## Mo3Al2Ge4 (C2, #5)
r²SCAN results
resistivity × MFP, worst axis: 32.7 ×10⁻¹⁶ Ω m²

## MnVS4 (P2/m, #10)
r2SCAN+rVV10 results
resistivity × MFP, worst axis: 151 ×10⁻¹⁶ Ω m²
degree of spin polarization of the current: 97 %

## CaZr3N4 (P63/mmc, #194)
r²SCAN results
resistivity × MFP, worst axis: 27.9 ×10⁻¹⁶ Ω m²

## CrFe4Co10Ge5 (R-3m, #166)
r²SCAN results
resistivity × MFP, worst axis: 31.4 ×10⁻¹⁶ Ω m²
degree of spin polarization of the current: 100 %

## Y3Al2Ge4 (P-1)
r²SCAN results
resistivity × MFP, worst axis: 33.4 ×10⁻¹⁶ Ω m²

## CaAu2Al2 (P4/nmm, #129)
r²SCAN results
resistivity × MFP, worst axis: 38.0 ×10⁻¹⁶ Ω m²

## TiVB2 (Amm2)
r²SCAN results
resistivity × MFP, worst axis: 15.2 ×10⁻¹⁶ Ω m²

## La5Rh (C2/m, #12)
r²SCAN results
resistivity × MFP, worst axis: 43.7 ×10⁻¹⁶ Ω m²

## Y2MgNi4Ga3 (P-4m2)
r²SCAN results
resistivity × MFP, worst axis: 19.4 ×10⁻¹⁶ Ω m²

## BaNi2As2 (C2/c)
r²SCAN results
resistivity × MFP, worst axis: 25.6 ×10⁻¹⁶ Ω m²

## Fe3NiPd12 (P4/mmm, #123)
r²SCAN results
resistivity × MFP, worst axis: 14.6 ×10⁻¹⁶ Ω m²
degree of spin polarization of the current: 65 %

## Ta2Nb5W5 (C2/m, #12)
r²SCAN results
resistivity × MFP, worst axis: 10.0 ×10⁻¹⁶ Ω m²

## BaAu4In4 (P42/nmc, #137)
r²SCAN results
resistivity × MFP, worst axis: 22.4 ×10⁻¹⁶ Ω m²

## CoRuSb6 (C2/m, #12)
r²SCAN results
resistivity × MFP, worst axis: 42.4 ×10⁻¹⁶ Ω m²

## V2CrPt9 (P4/mmm)
r²SCAN results
resistivity × MFP, worst axis: 16.6 ×10⁻¹⁶ Ω m²
degree of spin polarization of the current: 17 %

## La2AgGa7 (P4mm, #99)
r²SCAN results
resistivity × MFP, worst axis: 52.4 ×10⁻¹⁶ Ω m²

## Th5PSe4 (I4/mmm, #139)
r2SCAN+rVV10 results
resistivity × MFP, worst axis: 14.2 ×10⁻¹⁶ Ω m²

## Cr2Co3Ni3 (Pmmm, #47)
r²SCAN results
resistivity × MFP, worst axis: 13.9 ×10⁻¹⁶ Ω m²
degree of spin polarization of the current: 36 %

## Y3Rh2Ag (P4/mmm, #123)
r²SCAN results
resistivity × MFP, worst axis: 15.2 ×10⁻¹⁶ Ω m²

## Co3Ga2Ge (Cmmm, #65)
r²SCAN results
resistivity × MFP, worst axis: 12.0 ×10⁻¹⁶ Ω m²
degree of spin polarization of the current: 43 %

## Ca5Mg19Si12 (P-62m, #189)
r²SCAN results
resistivity × MFP, worst axis: 321 ×10⁻¹⁶ Ω m²

## Y2NiAg (Amm2, #38)
r²SCAN results
resistivity × MFP, worst axis: 25.6 ×10⁻¹⁶ Ω m²

## YNi4Al (Cmmm, #65)
r²SCAN results
resistivity × MFP, worst axis: 14.8 ×10⁻¹⁶ Ω m²

## SrPt2SnBi (P21/m, #11)
r2SCAN+rVV10 results
resistivity × MFP, worst axis: 44.8 ×10⁻¹⁶ Ω m²